With rVV10, we obtain for Hf1 Se3 Sn1 [#11] a lowest optical phonon at the zone centre (negative if imaginary) of 38.72 cm⁻¹.
Calculations on Ca2 Pd6 Si1 [#166] with PET-OMat-S (machine-learned potential) (remark: doubtful) yield a lowest optical phonon at the zone centre (negative if imaginary) of 86.93 cm⁻¹.
Calculations on MnAlSi [Pnma] with PET-OMat-S (machine-learned potential) yield a lowest optical phonon at the zone centre (negative if imaginary) of 168.8 cm⁻¹.
Calculations on As2 Ga2 In3 Sb3 [#119] with SevenNet-0 (machine-learned potential) yield a lowest optical phonon at the zone centre (negative if imaginary) of 35.48 cm⁻¹.
With MEAM (force field), we obtain for Cr1 Ni4 [#87] a lowest optical phonon at the zone centre (negative if imaginary) of 199.3 cm⁻¹.
Calculations on Ta2Mo2CN [P-3m1] with DFT-PBEsol yield a lowest optical phonon at the zone centre (negative if imaginary) of 68.19 cm⁻¹.
With MACE-MPA-0 (machine-learned potential), we obtain for IrRhNi2Al4 [R-3m] a lowest optical phonon at the zone centre (negative if imaginary) of 85.43 cm⁻¹.
Calculations on Al1 As2 In3 Sb2 [#156] with PET-MAD-S 1.6 (machine-learned potential) yield a lowest optical phonon at the zone centre (negative if imaginary) of 30.92 cm⁻¹.